Within r²SCAN, the (010) surface of Nb2AsP in Pc (9.6 Å film) is found to have an ionization potential of 3.97 eV.
Within PBEsol+D3, the (11-20) surface of GaAlNP in P3m1 (7.0 Å film) is found to have an ionization potential of 5.36 eV.